Calculated properties

Crystal, System, Method, Remark, Activation barrier from the adsorbed reactant [eV]
CH₃CH(CH₃)OH* → CH₃CH(CH₂)OH* + H* on Ir(111) already carrying 2.9 × 10¹⁴ CH₂CHCH₂/cm², lateral cell area: 1.03 nm², RPBE//rev-vdW-DF2, "the layer rearranges into a higher form than its reference, and a lower one may exist; the reactant is unbound in this method, so this means little", 1.14
BOC(CH₃)(CHC(CH₃)(O))* → acac* + B* on the Rh(100) surface, acac: acetylacetonate, r2SCAN+rVV10//rev-vdW-DF2, the same calculation in rev-vdW-DF2 missed its lab check, 1.12